First-principles data

GGA-PBEsol run on Ge finished: density = 5.289 g/cm³, mean distance to the nearest neighbour = 2.456 Å, lattice constant a = 5.671 Å, mean distance from the Ge site to its 4 nearest neighbours = 2.456 Å; vs measured: density 5.33 g/cm³ (300 K), a = 5.658 Å (diamond, table headed low temperature)
GGA-PBEsol run on AgI (No. 225) finished: density = 7.269 g/cm³, mean distance to the nearest neighbour = 2.993 Å, lattice constant a = 5.986 Å, mean distance from the I site to its 6 nearest neighbours = 2.993 Å; vs measured: AgI (β): density 5.67 g/cm³ (β form or βγ mixture at ordinary temperature)
GGA-PBEsol run on TlInTi2S6 (No. 25) finished: density = 4.466 g/cm³, mean distance to the nearest neighbour = 2.409 Å, lattice constant a = 4.800 Å, lattice constant b = 9.677 Å, lattice constant c = 4.861 Å, mean distance from the In site to its 4 nearest neighbours = 2.507 Å
rev-vdW-DF2 run on ScB3N4 (No. 25) finished: density = 2.608 g/cm³, mean distance to the nearest neighbour = 1.523 Å, lattice constant a = 2.663 Å, lattice constant b = 6.243 Å, lattice constant c = 5.110 Å, mean distance from the Sc site to its 3 nearest neighbours = 1.850 Å